| formula | symmetry | theory | remark | result |
|---|---|---|---|---|
| Fm-3m RbF (100) deposited on Pm-3m PbTiO<sub>3</sub> (100), lattice match 2 | - | r²SCAN+rVV10 | - | work of separation per unit area 0.603 J/m^2; shortest distance across the interface 1.94 Å; potential step due to the interface dipole -2.21 eV |
| P6/mmm TiB<sub>2</sub> (0001) deposited on Fd-3m HfMo<sub>2</sub> (111) | - | r²SCAN+rVV10 | - | work of separation per unit area 8.09 J/m^2; shortest distance across the interface 2.35 Å; contact potential across the interface 2.48 eV |
| Fm-3m Ni (100) contact to I4/mmm SnF<sub>4</sub> (001) | - | r²SCAN+rVV10 with HSE06 band edges | this method failed a lab check: a barrier's change between two metals on one substrate | E<sub>c</sub> − E<sub>F</sub> at the interface 0.0359 eV; E<sub>F</sub> − E<sub>v</sub> at the interface 5.51 eV |
| Mg<sub>4</sub>As<sub>2</sub>O<sub>9</sub> | P-3c1, No. 165 | r²SCAN | - | average volume per atom 10 Å³/atom |
| Pm-3n Nb<sub>3</sub>Ge (100) deposited on I4/mmm Ca<sub>4</sub>P<sub>2</sub>O (001) | - | r²SCAN+rVV10 | this method failed a lab check: work of separation | work of separation per unit area 1.84 J/m^2 |
| Fm-3m KCl (100)/R-3m KPrS<sub>2</sub> (0001) heterojunction, lattice match 3 | - | r²SCAN+rVV10 with HSE06 band edges | 4f levels left out | ΔE<sub>v</sub> (film relative to the substrate) -2.86 eV; ΔE<sub>c</sub> (film relative to the substrate) 0.661 eV |
| P6<sub>3</sub>/mmc MoSe<sub>2</sub> (0001)/F-43m BeTe (110) heterojunction | - | r²SCAN+rVV10 with HSE06 band edges | - | ΔE<sub>v</sub> (film relative to the substrate) 0.164 eV; ΔE<sub>c</sub> (film relative to the substrate) -0.818 eV |
| P4/mmm BaNb<sub>7</sub>O<sub>9</sub> (001) deposited on I4/mcm CuAl<sub>2</sub> (110) | - | r²SCAN+rVV10 | - | work of separation per unit area 1.40 J/m^2; shortest distance across the interface 1.82 Å; contact potential across the interface -3.42 eV |
| ZrReSi(001) slab | P4/nmm, No. 129 | r²SCAN | - | surface formation energy 1.5 J/m^2 |
| I4/mmm In (101) deposited on I4<sub>1</sub>/a BaWO<sub>4</sub> (101), lattice match 3 | - | r²SCAN+rVV10 | this method failed a lab check: work of separation | work of separation per unit area 0.378 J/m^2 |
| Ag<sub>0.5</sub>K<sub>0.5</sub>NbO<sub>3</sub>/CaSn<sub>0.5</sub>Hf<sub>0.5</sub>O<sub>3</sub> heterojunction grown on NdScO<sub>3</sub>(001) | - | a dielectric-dependent hybrid + SOC | this method failed a lab check: barrier for electrons | ΔE<sub>c</sub> (second layer relative to the first layer) 2.98 eV |
| a-SiO<sub>2</sub>/a-HfO<sub>2</sub> heterostructure with a ternary oxide interlayer of 75 cation% Al and 25 cation% Nb | - | r²SCAN | a learned potential made the glass | gate threshold voltage shift 0.291 V; increase in stack thickness 2.31 Å; energy per cation relative to the crystalline oxide 0.300 eV |
| Pbcn FeAl<sub>3</sub>Si<sub>2</sub> (001) deposited on Pm-3m BaSnO<sub>3</sub> (100) | - | r²SCAN+rVV10 | - | shortest distance across the interface 1.80 Å; potential step due to the interface dipole 1.32 eV |
| P6<sub>3</sub>/mmc Co (0001) contact to Fm-3m MgS (100) | - | r²SCAN+rVV10 with HSE06 band edges | this method failed a lab check: a barrier's change between two metals on one substrate | E<sub>c</sub> − E<sub>F</sub> at the interface 1.07 eV; E<sub>F</sub> − E<sub>v</sub> at the interface 2.76 eV |
| Fm-3m NaI(110) on P-4m2 AlGaAs2(112) [zincblende (110)] | - | r²SCAN+rVV10 | - | work of separation per unit area 0.307 J/m^2; shortest distance across the interface 2.79 Å; potential step due to the interface dipole -0.837 eV |
| P63/m Ba4Ta2O9(0001) on P-3m1 CaMg2N2(0001) | - | r²SCAN+rVV10 with HSE06 band edges | - | ΔE<sub>v</sub> (film relative to the substrate) -3.22 eV; ΔE<sub>c</sub> (film relative to the substrate) -0.931 eV |
| Fm-3m Ar (110) deposited on Pn-3m SiC<sub>2</sub>N<sub>4</sub> (110), lattice match 3 | - | r²SCAN+rVV10 | - | shortest distance across the interface 3.39 Å |
| Pnma PbBr<sub>2</sub> (001) deposited on F-43m GaAs (111)B | - | r²SCAN+rVV10 | - | work of separation per unit area 0.258 J/m^2; shortest distance across the interface 2.39 Å; potential step due to the interface dipole -0.0405 eV |
| monolayer SnS<sub>2</sub> stacked on monolayer MgAl<sub>2</sub>S<sub>4</sub> | - | HSE06 with r²SCAN's spin-orbit shift | - | calculated E<sub>g</sub>(bottom layer) 3.02 eV; calculated E<sub>g</sub>(top layer) 2.46 eV |
| T2-Ta5SiB2 | I4/mcm | r²SCAN | - | E<sub>form</sub> -0.7 eV/atom |
| BeB<sub>12</sub>N<sub>2</sub> | C2/c, No. 15 | r²SCAN+rVV10 | - | mass per unit volume 2.61 g/cc; energy of cohesion 6.43 eV/atom |
| P42/mnm SnO2(100) on P42/mnm MgSb2O6(100) | - | r²SCAN+rVV10 | - | work of separation per unit area 3.22 J/m^2; shortest distance across the interface 2.00 Å; potential step due to the interface dipole -0.00360 eV |
| P6<sub>3</sub>/mmc WB<sub>2</sub> (0001) deposited on F-43m GaP (110) | - | r²SCAN+rVV10 | this method failed a lab check: work of separation | work of separation per unit area 3.48 J/m^2 |
| Fm-3m CaS (100) deposited on C2/m As<sub>2</sub>Te<sub>3</sub> (100) | - | r²SCAN+rVV10 | - | work of separation per unit area 0.268 J/m^2; shortest distance across the interface 3.18 Å; potential step due to the interface dipole -0.105 eV |
| Mn<sub>7</sub>Ni<sub>8</sub>Be | Pm-3m, No. 221 | r²SCAN | - | E<sub>form</sub> -0.3 eV/atom |
| Zr<sub>3</sub>ReOsSi<sub>2</sub>(110) slab | I4<sub>1</sub>md, No. 109 | r²SCAN | - | work function Φ 4.4 eV |
| Pnnm CuSe<sub>2</sub> (101) deposited on I4/mmm PbF<sub>4</sub> (001) | - | r²SCAN+rVV10 | - | shortest distance across the interface 2.00 Å; potential step due to the interface dipole -3.28 eV |
| P4<sub>2</sub>/mnm TiO<sub>2</sub> (110)/Pm-3m BaSnO<sub>3</sub> (110) heterojunction, lattice match 2 | - | r²SCAN+rVV10 with HSE06 band edges | - | ΔE<sub>v</sub> (film relative to the substrate) 0.923 eV; ΔE<sub>c</sub> (film relative to the substrate) 1.71 eV |
| Fm-3m SrO (100) deposited on Fm-3m ZrO<sub>2</sub> (111) | - | r²SCAN+rVV10 | - | work of separation per unit area 0.789 J/m^2; shortest distance across the interface 1.93 Å; potential step due to the interface dipole -1.72 eV |
| Pm-3m FeCo (110) contact to Fm-3m Li<sub>2</sub>S (111), lattice match 2 | - | r²SCAN+rVV10 with HSE06 band edges | this method failed a lab check: a barrier's change between two metals on one substrate | E<sub>c</sub> − E<sub>F</sub> at the interface 2.35 eV; E<sub>F</sub> − E<sub>v</sub> at the interface 1.97 eV |
| monolayer SiH stacked on monolayer Bi<sub>2</sub>Te<sub>3</sub> | - | HSE06 with r²SCAN's spin-orbit shift | - | calculated E<sub>g</sub>(top layer) 2.91 eV |
| CsBaZn[B(OH)4]F4 | I-4 | r²SCAN | - | average volume per atom 14 Å³/atom |